Calculations on cubic YSb (100) on top of cubic YNiSb (100) with r2SCAN+rVV10 yield a minimum atom–atom distance between film and substrate of 2.66 Å and a dipole-induced potential shift at the interface of 0.39 eV.

Calculations on phosphorus substituting for germanium at the Al(001)/Ge(001) interface (1.55×10¹⁴ per cm²) with HSE06 (remark: an idealized interface; the same calculation in r2SCAN failed its lab check) yield a dopant-induced shift of the electron Schottky barrier of -0.04 eV.